Simulation summary

r2SCAN+rVV10 run on a single Ru adatom on Cu(100) with Mg in a quarter of its top layer (remark: the added element's arrangement is assumed) finished: distance to the nearest Cu atom (at the easiest hop's saddle) = 2.30 Å, height above the clean surface's outermost atom (at the easiest hop's saddle) = 1.52 Å, Bader charge (at the easiest hop's saddle) = -0.52 e, magnitude of its Hirshfeld spin moment (at the easiest hop's saddle) = 2.52 μB